Simulation summary

Formula & Space group & Method & Density of states within about 0.4 eV of the Fermi level [states/eV per atom] \\
\hline
In4CuPd2 & R-3m, No. 166 & optPBE-vdW & 0.431 \\
W2Hf2C3Si & P63/mmc, No. 194 & r²SCAN & 0.338 \\